{"formula": "2H-WSSe", "sg": "P63mc", "case": "-1% biaxial strain in the (0001) plane", "xc": "DFT (r2SCAN)", "electron effective mass m* [mₑ]": 0.45}
{"formula": "rhombohedral LiNaO₆Ta₂", "sg": "R3", "case": "biaxial ε_∥ = -3%, (10-10) plane", "xc": "DFT (PBE)", "remark": "doubtful", "electron effective mass m* [mₑ]": 0.73}
{"formula": "monoclinic Ge₂SeSn₂Te₃", "sg": "Cm", "xc": "DFT (PBEsol)", "remark": "doubtful: the gap is so narrow that the bands may be inverted", "electron effective mass m* [mₑ]": 0.35}
{"formula": "NaI", "sg": "Fm-3m", "case": "+0.5% biaxial strain in the (111) plane", "xc": "AM05", "electron effective mass m* [mₑ]": 0.27}
{"formula": "ZnCdGaSc3O8", "sg": "R3m", "xc": "r2SCAN+D3(BJ)", "electron effective mass m* [mₑ]": 0.34}
{"formula": "orthorhombic Al₄AsP₂Sb", "sg": "Pmm2", "case": "biaxial ε_∥ = -3%, (010) plane", "xc": "DFT (r2SCAN)", "electron effective mass m* [mₑ]": 0.30}
{"formula": "wurtzite OZn", "xc": "WC", "electron effective mass m* [mₑ]": 0.13, "experimental value": "electron mass 0.24 m_e (298 K)"}
{"formula": "tetragonal GeLi₂PbSe₄", "sg": "I-4", "xc": "DFT (PBEsol)", "electron effective mass m* [mₑ]": 0.75}
{"formula": "double perovskite MgO₆Sr₂W", "sg": "I4/m", "case": "biaxial ε_∥ = -1%, (001) plane", "xc": "DFT (PBE)", "electron effective mass m* [mₑ]": 1.25}
{"formula": "cubic O₆Pb₂ScTa", "xc": "RPBE", "electron effective mass m* [mₑ]": 0.29}
{"formula": "cubic In₃NaP₄Sr", "sg": "P-43m", "xc": "DFT (PBEsol)", "electron effective mass m* [mₑ]": 0.05}
{"formula": "thortveitite-type Ge₂In₂O₇", "sg": "C2/m", "case": "uniaxial strain ε = +2% along [010]", "xc": "rev-vdW-DF2", "electron effective mass m* [mₑ]": 0.23}
{"formula": "SnCP2H5I3", "sg": "Amm2", "xc": "DFT (r2SCAN)", "electron effective mass m* [mₑ]": 0.33}
{"formula": "monoclinic Al₃Ga₂N₈Sc₃", "sg": "Pm", "xc": "DFT (r2SCAN)", "electron effective mass m* [mₑ]": 0.31}
{"formula": "cubic ordered NaBr₀.₇₅Cl₀.₂₅", "sg": "Pm-3m", "case": "external pressure of 0.5 GPa", "xc": "BLYP", "electron effective mass m* [mₑ]": 0.35}
{"formula": "cubic perovskite I₃PbRb", "xc": "WC", "electron effective mass m* [mₑ]": 0.16}
{"formula": "CdH₄MgO₄", "case": "2D slab, isotropic in-plane strain of +2%", "xc": "DFT (PBEsol)", "electron effective mass m* [mₑ]": 0.51}
{"formula": "As2O3", "sg": "Fdd2", "xc": "DFT (r2SCAN)", "remark": "doubtful", "electron effective mass m* [mₑ]": 1.23}
{"formula": "monoclinic AlAs₂B₅P₄", "sg": "Cm", "xc": "DFT (r2SCAN)", "electron effective mass m* [mₑ]": 0.31}
{"formula": "CsF", "case": "2D slab, fixed TlF cell", "xc": "DFT (PBEsol)", "electron effective mass m* [mₑ]": 0.93}
{"formula": "monoclinic MgMnTe₂", "sg": "Cm", "xc": "AM05", "remark": "doubtful", "electron effective mass m* [mₑ]": 2.01}
{"formula": "hexagonal CSn", "sg": "P6₃mc", "xc": "DFT-LDA", "electron effective mass m* [mₑ]": 0.11}
{"formula": "rhombohedral GeHfO₄", "sg": "R-3m", "xc": "revTPSS", "electron effective mass m* [mₑ]": 0.35}
{"formula": "GeSiN2O", "sg": "Cm", "xc": "DFT (PBE)", "electron effective mass m* [mₑ]": 0.45}
{"formula": "BiSb₃Te₆", "case": "2D slab, isotropic in-plane strain of +2%", "xc": "DFT (PBE)", "electron effective mass m* [mₑ]": 0.09}
{"formula": "trigonal ordered K₀.₅Na₀.₅Cl", "sg": "P-3m1", "case": "biaxial ε_∥ = -0.75%, (0001) plane", "xc": "DFT (PBEsol)", "electron effective mass m* [mₑ]": 0.42}
{"formula": "Sn4S7Se", "sg": "R3m", "xc": "PBE+D3", "electron effective mass m* [mₑ]": 0.43}
{"formula": "Ruddlesden–Popper Li₂Nb₂O₇Sr", "sg": "Cmcm", "xc": "DFT (PBEsol)", "electron effective mass m* [mₑ]": 0.45}
{"formula": "orthorhombic ordered Zr₀.₇₅Ti₀.₂₅O₂", "sg": "Amm2", "case": "uniaxial strain ε = -1.5% along [100]", "xc": "DFT (PBE)", "remark": "doubtful", "electron effective mass m* [mₑ]": 2.53}
{"formula": "GaScN2", "sg": "P3m1", "case": "on the lattice of GaAlN2", "xc": "GLLB-SC", "electron effective mass m* [mₑ]": 0.29}
{"formula": "orthorhombic LiNa₅S₆", "sg": "Amm2", "xc": "DFT (PBE)", "electron effective mass m* [mₑ]": 0.37}
{"formula": "GaY2N3", "sg": "P3m1", "xc": "DFT (PBE)", "electron effective mass m* [mₑ]": 0.20}